Crystal & Symmetry & Theory & Mean Ti–neighbor distance (4 nearest neighbors) [angstrom] \\
\hline
ordered Hf$_{0.25}$Zr$_{0.5}$Ti$_{0.25}$O$_2$ & No. 25 & PBE & 1.992 \\
TiSiO$_4$ & No. 3 & PBEsol & 1.803 \\
GeTiN$_2$O & No. 4 & PBEsol & 1.882 \\
Na$_8$TiSiO$_8$ & No. 1 & PBEsol & 1.824 \\